DFT results

According to r²SCAN with semicore states, an In atom (bonded to 5 O at 2.04 to 2.19 Å) in amorphous InGaZnO4 of low density (5.53 g/cm³) (defect-free, quenched sample 5) (remark: such values missed their lab check, which had only other elements; a learned potential made the glass) has a ¹¹⁵In quadrupolar coupling constant C_Q of 211 MHz. According to r²SCAN with semicore states, an In atom (bonded to 6 O at 2.11 to 2.34 Å) in amorphous In-Ga-Zn oxide (In:Ga:Zn = 4:1:1) (defect-free, quenched sample 3) (remark: such values missed their lab check, which had only other elements; a learned potential made the glass) has a ¹¹⁵In quadrupolar coupling constant C_Q of -212 MHz. According to LAK on r²SCAN geometries, an In atom (bonded to 5 O; 3.49 Å from the defect) at interstitial H (charge +1; as a hydroxyl; nearest metals In at 2.7 Å, In at 2.7 Å, In at 2.8 Å, In at 3.2 Å and Ga at 3.4 Å) in a-InGaZnO (In:Ga:Zn = 2:1:1) (remark: such values missed their lab check, which had only other elements; a learned potential made the glass) has a ¹¹⁵In quadrupolar coupling constant C_Q of -67 MHz. According to r2SCAN, an In atom (bonded to 5 O at 2.08 to 2.29 Å) in a-InGaZnO (In:Ga:Zn = 4:2:3) (defect-free, melt-quenched sample 3) (remark: such values missed their lab check, which had only other elements; a learned potential made the glass) has a ¹¹⁵In quadrupolar coupling constant C_Q of -101 MHz and an EFG asymmetry parameter η of 0.87. At the LAK on r²SCAN geometries level, an In atom (bonded to 5 O at 2.13 to 2.19 Å) in a-InGaZnO (In:Ga:Zn = 3:1:2) (defect-free, melt-quenched sample 6) (remark: such values missed their lab check, which had only other elements; a learned potential made the glass) shows a ¹¹⁵In quadrupolar coupling constant C_Q of 209 MHz. At the r²SCAN with semicore states level, an In atom (bonded to 6 O at 2.09 to 2.41 Å) in amorphous oxide of In and Zn in the atomic ratio 5:1 (defect-free, melt-quenched sample 1) (remark: such values missed their lab check, which had only other elements; a learned potential made the glass; the sign means little, as η is near 1) shows a ¹¹⁵In quadrupolar coupling constant C_Q of -208 MHz. According to LAK on r²SCAN geometries, an In atom (bonded to 5 O at 2.05 to 2.28 Å) in amorphous oxide of In and Zn in the atomic ratio 2:1 (defect-free, melt-quenched sample 1) (remark: such values missed their lab check, which had only other elements; a learned potential made the glass) has a ¹¹⁵In quadrupolar coupling constant C_Q of -222 MHz. At the LAK on r²SCAN geometries level, an In atom (bonded to 5 O; to 6 O without the defect; 2.69 Å from the defect) at an O vacancy (charge 0; the missing O was bonded to 3 In and 1 Zn; nearest metals Zn at 1.8 Å, In at 2.0 Å, In at 2.5 Å, In at 2.7 Å and Zn at 2.8 Å) in amorphous oxide of In and Zn in the atomic ratio 1:1 (remark: such values missed their lab check, which had only other elements; a learned potential made the glass; the sign means little, as η is near 1) shows a ¹¹⁵In quadrupolar coupling constant C_Q of 213 MHz. At the HSE06 on r²SCAN geometries level, an In atom (bonded to 5 O and 1 H; to 6 O without the defect; 2.37 Å from the defect) at an O vacancy holding one H (charge -1; as H on metal; the missing O was bonded to 3 In and 1 Ga; nearest metals Ga at 1.4 Å, In at 2.0 Å, In at 2.5 Å, In at 3.6 Å and Ga at 3.9 Å) in a-InGaZnO (In:Ga:Zn = 3:1:1) (remark: such values missed their lab check, which had only other elements; a learned potential made the glass; metals trap two of the electrons, and in HSE06 such forms are almost never as stable as charge +1) shows a ¹¹⁵In quadrupolar coupling constant C_Q of -239 MHz. At the r2SCAN level, an In atom (bonded to 5 O; 3.89 Å from the defect) at an O vacancy holding one H (charge +1; as H on metal; the missing O was bonded to 2 In and 1 Ga; nearest metals In at 1.8 Å, In at 2.0 Å, Ga at 2.8 Å, In at 3.6 Å and Ga at 3.7 Å) in amorphous oxide of In and Ga in the atomic ratio 1:1 (remark: such values missed their lab check, which had only other elements; a learned potential made the glass; includes a lasting rearrangement of the glass; the sign means little, as η is near 1) shows a ¹¹⁵In quadrupolar coupling constant C_Q of 214 MHz and an EFG asymmetry parameter η of 0.93. At the r²SCAN with semicore states level, an In atom (bonded to 6 O at 2.16 to 2.30 Å) in a-InGaZnO (In:Ga:Zn = 1:3:2) (defect-free, melt-quenched sample 1) (remark: such values missed their lab check, which had only other elements; a learned potential made the glass) shows a ¹¹⁵In quadrupolar coupling constant C_Q of 135 MHz. According to r2SCAN, an In atom (bonded to 5 O; to 6 O without the defect; 2.30 Å from the defect) at an O vacancy (charge 0; the missing O was bonded to 2 In and 2 Ga; nearest metals Ga at 1.5 Å, In at 1.9 Å, In at 2.3 Å, Ga at 2.5 Å and Ga at 3.4 Å) in amorphous oxide of In and Ga in the atomic ratio 1:2 (remark: such values missed their lab check, which had only other elements; a learned potential made the glass) has a ¹¹⁵In quadrupolar coupling constant C_Q of 280 MHz and an EFG asymmetry parameter η of 0.71.